At the r2SCAN+rVV10 level, RbGaHfBr$_6$ (space group P$\bar{3}$1c, no. 163) shows a cell volume per atom of 36.5 Å³/atom. According to r2SCAN+U+rVV10 shifted to the HSE06 gap, α-FeSO$_3$·3H$_2$O has a direct absorption onset at α = 1 μm⁻¹ of 5.16 eV, a computed absorption onset energy minus bandgap of 0.97 eV, a direct absorption onset at α = 10 μm⁻¹ of 6.51 eV, a direct optical absorption coefficient α at λ = 589 nm of 0.00 per μm and an ideal solar cell efficiency for a 0.5 μm thick absorber with direct absorption only of 0.0 %. At the DFT (r2SCAN) level, Ta$_6$NiGa$_2$ (space group P$\bar{6}$2m, no. 189) (remark: metallic, and in good metals electrons carry most of the heat) shows a ratio of bulk to shear moduli (K/G) of 2.02, a longitudinal sound velocity v$_L$ of 4.91 km/s, a transverse acoustic velocity of 2.68 km/s, an average sound velocity of 2.99 km/s, a Debye temperature of 350 K and a minimum lattice thermal conductivity κ$_{min}$ of 0.88 W/(m·K). At the r2SCAN+rVV10 level, Cs(NH3)2Te (space group C2/c) shows a colour parameter L* of 37, a color coordinate a* of 7, a b* of -16 and a CIELAB chroma of 17. According to DFT (r2SCAN), Sc$_2$TiGaN (space group P4/mmm, no. 123) has a Sc 3d partial density of states at the Fermi level per eV per Sc atom of 0.50, a Ti 3d partial density of states at the Fermi level per eV per Ti atom of 0.83, a Ga 4s partial density of states at the Fermi level per eV per Ga atom of 0.004, a Ga 4p partial density of states at the Fermi level per eV per Ga atom of 0.039 and a N 2p partial density of states at the Fermi level per eV per N atom of 0.033. According to DFT (r2SCAN), MgCoNiGa (space group F$\bar{4}$3m, no. 216) has an unscreened intraband plasma energy of 4.49 eV, a first (lowest) plasmon energy of 15.95 eV, a negative of the ratio of the real to the imaginary part of the permittivity at 633 nm of 0.41, a solar absorptivity of the opaque material of 43 %, a visible light transmittance of a 10 nm film of 31 % and an average imaginary part of the interband relative permittivity (800–2500 nm) of 25. According to DFT (r2SCAN), Sc$_5$Co$_2$Al$_4$ (space group Pbam, no. 55) has a ΔH$_f$ of -0.46 eV per atom. At the r2SCAN+U level, CaSc2MoO6 (space group P1) shows an effective mass m$_n$* for electrons 21° away from the c axis of 2.9 mₑ and an effective electron mass along a direction 21° from [010] of 5.6 mₑ. At the r2SCAN+U level, CaMo$_2$O(PO$_4$)$_2$ (space group Pnma, no. 62) shows an effective hole mass parallel to b of 1.2 mₑ and a hole eff. mass (c direction) of 24 mₑ. At the r2SCAN+rVV10 shifted to the HSE06 gap level, ordered Mg$_{0.5}$Cd$_{2.5}$PCl$_3$ (space group P$\bar{3}$m1, no. 164) shows a long-wavelength index of refraction of 2.10, a high-frequency relative permittivity of 4.40, a 589 nm refractive index of 2.19, a long-wavelength refractive-index anisotropy of 0.067, a birefringence at 589 nm of 0.078 and an Abbe number of 17. According to DFT (r2SCAN), BaMg$_{10}$Au$_2$ (space group Fmmm, no. 69) has a computed VBM–CBM gap of 0.00 eV. According to DFT (r2SCAN), Y$_2$MgZn$_6$ (space group P$\bar{3}$m1, no. 164) has a mean Bader atomic volume of yttrium of 17.3 Å³, a mean Bader atomic volume of magnesium of 6.8 Å³ and a mean Bader atomic volume of zinc of 21.1 Å³.